DFT results

| formula | space group | system | method | remark | result | expt. |
|---|---|---|---|---|---|---|
| orthorhombic CoTc₂V₂Ti | Cmmm | - | DFT (r2SCAN) | - | bulk modulus B0 226 GPa | - |
| trigonal K₂SbOF₅ | P3₁ | - | an optimally tuned hybrid (PBE-based, with a spin-orbit correction) | - | calculated difference between the minimum direct gap and the fundamental gap with the optimally tuned hybrid functional 0.00 eV | - |
| Zr2Fe3Ni | R-3m | (21-31) surface | DFT (r2SCAN) | - | surface formation energy 2.41 J/m² | - |
| perovskite TiYO₃ | - | - | DFT (r2SCAN) | - | bulk modulus B0 194 GPa | bulk modulus 163 GPa (GdFeO3-type perovskite, isothermal, from high-pressure compression) |
| Zn2P2S6 | R-3 | - | optB86b-vdW | - | interlayer sliding barrier 1.28 meV Å⁻² | - |
| monoclinic WCa₂O₅ | P2₁/c | - | hybrid DFT (HSE06) | - | calculated smallest valence-to-conduction band separation at the same k-point 4.37 eV; calculated band gap with SOC 4.31 eV; mass density 5.55 g/cc; energy above the convex hull of competing phases 49 meV per atom | - |
| orthorhombic TiHfZnO₅ (201) surface | Pmma | - | DFT (r2SCAN) | - | surface formation energy 0.94 J/m² | - |
| orthorhombic CoWB | Pnma | - | DFT (r2SCAN) | - | elastic shear modulus 215 GPa; Young's modulus E 536 GPa | - |
| tetragonal Zn₂La₂O₂Te₂Se (118) surface | I-4m2 | - | DFT (r2SCAN) | - | surface formation energy 0.65 J/m² | - |
| hexagonal Al₄As₆O₂₁ | P-62c | - | DFT (r2SCAN) | - | mass density 3.03 g/cc; energy above the convex hull of competing phases 81 meV per atom; cohesive energy Ec 4.82 eV/atom | - |
| tetragonal Al₇TlP₈S₃₂ | P-4 | - | HSE06+D3 | - | volume per atom 21.5 Å³/atom | - |
| orthorhombic TaTi₂C₃ (001) surface | Cmmm | slab: large | learned potential, on a structure that it relaxed and DFT didn't | - | H adsorption energy from a machine-learned potential (geometry optimized with that potential, not DFT) -0.29 eV | - |
| ErNiSn | P63mc | - | DFT (r2SCAN) | - | mass density 9.51 g/cc; energy above the convex hull of competing phases 47 meV per atom; N(EF) 0.87 per eV per atom | - |
| Sc₂ZnSe₄ spinel | - | - | DFT (r2SCAN) | - | total magnetic moment per atom 0.00 μB per atom | - |
| triclinic TaSnS₃ | P1 | - | r²SCAN+rVV10 | - | mass density 5.83 g/cc; energy above the convex hull of competing phases 30 meV per atom; cohesive energy Ec 5.12 eV/atom; N(EF) 0.36 per eV per atom | - |
| Ag11CuV12F72 | P2/m | - | DFT (r2SCAN) | the magnetic order is undecided | total magnetic moment per atom 0.00 μB per atom | - |